Computed values

With DFT-r2SCAN, we obtain for Ca$_2$O$_8$Te$_3$ (space group C2/c) an effective mass of electrons of 1.10 m₀.
Calculations on K$_2$MgSe$_6$Zr$_2$ (space group C2/m) with r2SCAN+rVV10 yield an effective mass of electrons of 0.90 m₀.
With r2SCAN+rVV10, we obtain for Cl$_6$KReTl (space group P-31c) an effective mass of electrons of 11.00 m₀.
Calculations on Cl$_8$CsH$_2$W (space group P-1) with r2SCAN+U+rVV10 yield an effective mass of electrons of 5.90 m₀.
With r2SCAN+U, we obtain for Ba$_2$Be$_2$O$_6$U (space group R-3m) an effective mass of electrons of 3.30 m₀.
With DFT-r2SCAN, we obtain for MgSe$_3$Zn$_2$ (space group Cc) an effective mass of electrons of 0.17 m₀.
With r2SCAN+rVV10, we obtain for Br$_4$CsCuSr (space group P2$_1$/m) an effective mass of electrons of 0.35 m₀.
With r2SCAN+rVV10, we obtain for C12H8Cl2N2Pb (space group C2/c) an effective mass of electrons of 1.80 m₀.
With DFT-r2SCAN, we obtain for Li2PdF4 (space group P21/c) an effective mass of electrons of 12.00 m₀.
Calculations on BMnO$_4$Pb (space group Pnma) with r2SCAN+U yield an effective mass of electrons of 1.30 m₀.
Calculations on CeO$_7$U$_2$ (space group C2/m) with r2SCAN+U yield an effective mass of electrons of 11.00 m₀.
Calculations on Ge$_3$O$_4$ (space group P4$_2$/mbc) with DFT-r2SCAN yield an effective mass of electrons of 0.39 m₀.
With r2SCAN+rVV10, we obtain for C$_7$H$_5$KO$_5$S (space group P-1) an effective mass of electrons of 5.70 m₀.
With r2SCAN+U, we obtain for Cr$_2$O$_4$Sr (space group Pnma) an effective mass of electrons of 2.30 m₀.
With r2SCAN+U, we obtain for Mn$_4$O$_9$P$_2$ (space group P2$_1$/c) an effective mass of electrons of 0.50 m₀.
Calculations on scandium carbonate (Sc$_2$(CO$_3$)$_3$) (space group I2$_1$3) with DFT-r2SCAN yield an effective mass of electrons of 12.00 m₀.